Simulation summary

- a-GaZnO (Ga:Zn = 2:1), O atom (bonded to 2 Ga and 2 Zn; 3.85 Å from the defect) at an O vacancy holding two H (charge +2; as one H on metal and a hydroxyl; the missing O was bonded to 2 Ga and 1 Zn; nearest metals Ga at 1.7 Å, Zn at 2.0 Å, Ga at 2.5 Å, Zn at 2.9 Å and Ga at 3.1 Å): LAK on r2SCAN geometries (remark: such values missed their lab check; a learned potential made the glass; includes a lasting rearrangement of the glass) NQCC C_Q for ¹⁷O 2.66 MHz
- a-InGaO (In:Ga = 1:5), O atom (bonded to 1 In and 2 Ga; 2.78 Å from the defect) at an O vacancy (charge +2; the missing O was bonded to 3 Ga; nearest metals Ga at 1.4 Å, Ga at 2.2 Å, Ga at 2.4 Å, Ga at 3.4 Å and Ga at 3.5 Å): HSE06 on r2SCAN geometries (remark: such values missed their lab check; a learned potential made the glass; the structure isn't a minimum in HSE06; includes a lasting rearrangement of the glass) NQCC C_Q for ¹⁷O -5.52 MHz
- a-InGaO (In:Ga = 2:1), O atom (bonded to 2 In and 1 Ga; 3.08 Å from the defect) at interstitial H (charge -1; as H on metal; nearest metals Ga at 1.7 Å, In at 2.2 Å, In at 2.8 Å, Ga at 2.9 Å and Ga at 3.1 Å): LAK on r2SCAN geometries (remark: such values missed their lab check; a learned potential made the glass; the structure isn't a minimum in HSE06; usually not the lowest form at this charge) NQCC C_Q for ¹⁷O 2.29 MHz
- amorphous mixed oxide of indium, gallium and zinc in the atomic proportions 1:4:1, O atom (bonded to 1 In, 1 Ga and 1 Zn at 1.81 to 2.17 Å), quenched sample no. 5, free of defects: r2SCAN (remark: such values missed their lab check; a learned potential made the glass) NQCC C_Q for ¹⁷O -3.72 MHz, quadrupole asymmetry parameter η 0.79
- a-GaZnO (Ga:Zn = 5:1), O atom (bonded to 2 Ga and 1 Zn at 1.80 to 2.03 Å), quenched sample no. 7, free of defects: r2SCAN (remark: such values missed their lab check; a learned potential made the glass) NQCC C_Q for ¹⁷O 3.95 MHz, quadrupole asymmetry parameter η 0.62
- a-InZnO (In:Zn = 1:2), O atom (bonded to 1 In and 3 Zn at 1.91 to 2.08 Å), quenched sample no. 7, free of defects: HSE06 on r2SCAN geometries (remark: such values missed their lab check; a learned potential made the glass) NQCC C_Q for ¹⁷O -1.22 MHz
- a-InGaO (In:Ga = 1:2), O atom (bonded to 1 In and 2 Ga; 3.85 Å from the defect) at interstitial H (charge -1; as a hydroxyl; nearest metals Ga at 2.4 Å, In at 2.6 Å, Ga at 2.7 Å, Ga at 2.8 Å and Ga at 3.1 Å): HSE06 on r2SCAN geometries (remark: such values missed their lab check; a learned potential made the glass; metals trap two of the electrons, and in HSE06 such forms are almost never as stable as charge +1; includes a lasting rearrangement of the glass) NQCC C_Q for ¹⁷O 5.41 MHz
- a-GaZnO (Ga:Zn = 1:2), O atom (bonded to 4 Zn; 3.03 Å from the defect) at interstitial H (charge -1; as a hydroxyl; nearest metals Zn at 2.2 Å, Zn at 2.4 Å, Zn at 2.4 Å, Zn at 2.5 Å and Zn at 2.6 Å): LAK on r2SCAN geometries (remark: such values missed their lab check; a learned potential made the glass; metals trap two of the electrons, and in HSE06 such forms are almost never as stable as charge +1; includes a lasting rearrangement of the glass; the sign means little, as η is near 1) NQCC C_Q for ¹⁷O 1.88 MHz
- amorphous mixed oxide of indium, gallium and zinc in the atomic proportions 2:3:1, O atom (bonded to 2 In and 1 Ga; 2.82 Å from the defect) at an O vacancy (charge +2; the missing O was bonded to 1 In and 2 Ga; nearest metals Ga at 2.2 Å, In at 2.2 Å, Ga at 2.8 Å, Zn at 3.0 Å and In at 3.1 Å): r2SCAN (remark: such values missed their lab check; a learned potential made the glass) NQCC C_Q for ¹⁷O 5.84 MHz, quadrupole asymmetry parameter η 0.54
- amorphous mixed oxide of indium, gallium and zinc in the atomic proportions 3:2:1, O atom (bonded to 2 In and 2 Zn; 3.25 Å from the defect) at an O vacancy (charge 0; the missing O was bonded to 1 In, 1 Ga and 1 Zn; nearest metals Zn at 1.5 Å, Ga at 1.7 Å, In at 2.5 Å, In at 3.1 Å and Ga at 3.4 Å): LAK on r2SCAN geometries (remark: such values missed their lab check; a learned potential made the glass) NQCC C_Q for ¹⁷O -1.60 MHz
- underdense amorphous InGaZnO4 of density 5.24 g/cm³, O atom (bonded to 3 Ga and 1 Zn; to 2 Ga and 1 Zn without the defect; 2.71 Å from the defect) at an O vacancy with one H 2.6 Å away (charge -1; as H on metal; the missing O was bonded to 2 In and 2 Zn; the metals nearest to the vacant site are In at 1.6 Å, In at 2.0 Å, Zn at 2.2 Å, Zn at 2.3 Å and Ga at 3.4 Å): r2SCAN (remark: such values missed their lab check; a learned potential made the glass; metals trap two of the electrons, and in HSE06 such forms are almost never as stable as charge +1) NQCC C_Q for ¹⁷O 3.43 MHz, quadrupole asymmetry parameter η 0.79
- amorphous mixed oxide of indium, gallium and zinc in the atomic proportions 2:1:1, O atom (bonded to 2 In, 1 Ga and 1 Zn; 3.83 Å from the defect) at an O vacancy (charge 0; the missing O was bonded to 3 In and 1 Zn; nearest metals In at 1.8 Å, Zn at 2.1 Å, In at 2.3 Å, In at 2.3 Å and Ga at 3.3 Å): LAK on r2SCAN geometries (remark: such values missed their lab check; a learned potential made the glass) NQCC C_Q for ¹⁷O -2.62 MHz